DFT results

DFT-r2SCAN predicts that YAg2Zn3 [P6/mmm] has a bulk modulus of 95 GPa.

DFT-r2SCAN predicts that Au4In [P2_1/c] has a closest Au–Au contact distance of 2.79 Å and a nearest-neighbour bond length d(Au–In) of 2.80 Å.

DFT-HSE06 predicts that Ga4SnSb2Te [I-42m] has a calculated smallest direct gap of 0.79 eV, a calculated fundamental gap including spin–orbit effects of 0.56 eV and a calculated lowest direct bandgap including spin-orbit interaction of 0.56 eV.

DFT-r2SCAN gives CrNi5As [P4/mmm] a logarithmic volume derivative of the magnetic moment of 0.65 and an inverse volume compressibility of 184 GPa.

DFT-r2SCAN gives Ni3Zn2 [R-3m] a real permittivity ε′ at 633 nm of -5.6 and an Im(ε) at 633 nm of 15.

r²SCAN+U gives CuPd3O6 [P1] an average Bader volume per Cu atom of 9.9 Å^3, an average Bader volume per Pd atom of 12.2 Å^3 and an average Bader volume per O atom of 11.1 Å^3.

r²SCAN+U gives Rb2PuTa3O12 [R-3m] an E_f of -2.83 eV atom⁻¹.

r²SCAN+rVV10 predicts that KI4 [P1] has an I-5p N(EF) per eV per I atom of 0.18.